InGaZnO$_4$ in the amorphous state, O atom (bonded to 1 Ga and 2 Zn; 3.16 Å from the defect) at interstitial H (charge -1; as a hydroxyl; nearest metals Ga at 2.6 Å, Zn at 2.6 Å, Zn at 2.7 Å, In at 3.0 Å and Ga at 3.2 Å)
functional: r2SCAN
remark: such values missed their lab check; a learned potential made the glass; it may ionize in a larger cell; metals trap two of the electrons, and in HSE06 such forms are almost never as stable as charge +1; includes a lasting rearrangement of the glass
oxygen-17 quadrupolar coupling C_Q: 4.57 MHz
asymmetry parameter η of the electric field gradient tensor: 0.61